Calculated properties

## rhombohedral CuO2 (space group R-3m), atomically thin sheet, 4 monolayers
rev-vdW-DF2 results
density of states within about 0.2 eV of the Fermi level: 1.077 states/eV per atom

## ZrGa2Al (space group I-4m2), (100) surface, 3.9 Å film
r²SCAN results
remark: doubtful
density of states within about 0.2 eV of the Fermi level: 0.436 states/eV per atom

## tetragonal CaY2Pd (space group P4/mmm)
r²SCAN results
density of states within about 0.2 eV of the Fermi level: 0.932 states/eV per atom

## CeAgSi2 (space group Cmcm)
PBEsol+SOC results
density of states within about 0.2 eV of the Fermi level: 1.604 states/eV per atom
largest spin moment on one atom: 0.224 μB
largest orbital moment on one atom, in size: 0.223 μB

## rhombohedral Fe2Co3(10-11) surface (space group R-3m), 8.5 Å slab
PBEsol results
remark: not the ground state
density of states within about 0.2 eV of the Fermi level: 1.096 states/eV per atom
spin polarisation near the Fermi level: -55.02 %
largest spin moment on one atom: 2.741 μB

## AgF3 (space group Pnma), (001) surface, 8.4 Å film
r²SCAN results
density of states within about 0.2 eV of the Fermi level: 0.278 states/eV per atom

## Hf2Mo3Si4 (space group P21/c), (010) surface, 13.4 Å film
PBEsol results
density of states within about 0.2 eV of the Fermi level: 0.562 states/eV per atom

## trigonal LaTiNi2Ge2(11-20) surface (space group P-3m1), 6.1 Å slab
TASK results
density of states within about 0.2 eV of the Fermi level: 0.943 states/eV per atom